| Crystal | Symmetry | Case | Functional | Result |
|---|---|---|---|---|
| Ge4SOTe2 | Fmm2 | - | HSE06 | V/N 27.4 Å^3/atom |
| MgPb3Se6Sn2 | P3m1 | - | r2SCAN | Hill shear modulus 29.12 GPa; polycrystalline Young's modulus (Hill) 74.13 GPa; C11 87.15 GPa; C12 33.94 GPa; C13 40.61 GPa |
| Cs3O4Sb | Imm2 | - | HSE06+BSE | binding energy E_bind of the lowest momentum-direct exciton 1.398 eV; EX (lowest bright state) 3.615 eV; 589 nm refractive index with excitonic contributions included 1.829 |
| Cl2NbSe2 | - | free-standing 2D crystal, in-plane uniaxial ε = +2%, ⊥ shortest lattice translation | GW (G₀W₀@r2SCAN) | computed VBM–CBM gap 2.98 eV |
| CuSnSb2 | I-42d | +0.75% biaxial strain in the (001) plane | HSE06 | DOS within ~0.2 eV of EF 0.460 states/eV per atom |
| RhSn5U | P4/mmm | - | r2SCAN | computed VBM–CBM gap 0.00 eV |
| MoPtS6V | Cm | - | HSE06 | DOS within ~0.2 eV of EF 0.194 states/eV per atom |
| CoMn3V2 | R-3m | - | PBEsol | V/N 11.3 Å^3/atom |